DFT results

## amorphous SiO<sub>2</sub> with 4.1 OH/nm², reaction O-H* + Ru(tmm)(CO)3 → O-Ru(CO)3(tmm·H)* (Ru(tmm)(CO)3 = tricarbonyl(trimethylenemethane)ruthenium) at a full inhibitor layer of acetic acid (bound by AcOH + OH* → C2H3O2* + H2O; 3.4 per nm²), surface cell area 1.45 nm²
rev-vdW-DF2//r2SCAN+rVV10 results
remark: not checked against measurements; an unconfirmed saddle; one patch of a glass that a learned potential made; the slab has a lower form
transition-state energy (relative to the separated reactants): 1.25 eV
activation barrier (from the adsorbed state): 1.79 eV
shift of the transition-state energy by the inhibitor (inhibited less uninhibited surface, each at its best site): 1.01 eV

## clean tungsten (110) surface, reaction AlMe2(OiPr) → AlC4H10O* + CH3* (AlMe2(OiPr) = isopropoxodimethylaluminium) at a full inhibitor layer of butanethiol (bound by BuSH → C4H9* + S* + ½ H2; 2.7 per nm²), less one molecule per cell,, surface cell area 1.48 nm²
optB88-vdW//r2SCAN+rVV10 results
remark: not checked against measurements
transition-state energy (relative to the separated reactants): -1.89 eV
activation barrier (from the adsorbed state): 0.26 eV
shift of the transition-state energy by the inhibitor (inhibited less uninhibited surface, each at its best site): 0.65 eV
reaction energy (from the separated reactants to the adsorbed products): -2.13 eV

## bare Ru(0001), reaction Ru(EtCp)2 → C14H17Ru* + H* (by C-H scission; Ru(EtCp)2 = bis(ethylcyclopentadienyl)ruthenium) at a full inhibitor layer of pivalic acid (bound by tBuCOOH → C5H9O2* + ½ H2; 3.8 per nm²), less one molecule per cell,, 1.57 nm² cell
r2SCAN+rVV10 results
remark: not checked against measurements; a higher saddle may lie on the way; an unconfirmed saddle; the inhibitors move aside, over an unknown barrier
transition-state energy (relative to the separated reactants): 0.22 eV
activation barrier (from the adsorbed state): 0.88 eV
shift of the transition-state energy by the inhibitor (inhibited less uninhibited surface, each at its best site): 2.51 eV

## amorphous Al<sub>2</sub>O<sub>3</sub> with 7.2 OH/nm², reaction O-H* + Hf(NMe2)4 → O-Hf(NMe2)3* + HNMe2 (Hf(NMe2)4 = tetrakis(dimethylamido)hafnium) at a full inhibitor layer of acetylacetone (enol) (bound by Hacac + OH* → C5H7O2* + H2O; 3.6 per nm²), surface cell area 1.11 nm²
ωB97M-V//r2SCAN+rVV10 results
remark: not checked against measurements; from a constrained structure, not a true saddle; one patch of a glass that a learned potential made; the slab has a lower form
transition-state energy (relative to the separated reactants): 0.54 eV
activation barrier (from the adsorbed state): 1.39 eV

## amorphous Si<sub>3</sub>N<sub>4</sub>, surface groups: 4.3 NH<sub>2</sub>/nm² + 4.3 NH/nm², reaction [C2H2N3]* + MoO2Cl2 → Cl* + [C2H2N3]MoO2Cl at a full inhibitor layer of 1,2,4-triazole (bound by triazole + NH2* → C2H2N3* + NH3; 3.4 per nm²), surface cell area 1.16 nm²
ωB97M-V//r2SCAN+rVV10 results
remark: not checked against measurements; an unconfirmed saddle; its edge-sharing tetrahedra may be unusually reactive; one patch of a glass that a learned potential made; the slab has a lower form
transition-state energy (relative to the separated reactants): 0.44 eV
activation barrier (from the adsorbed state): 1.75 eV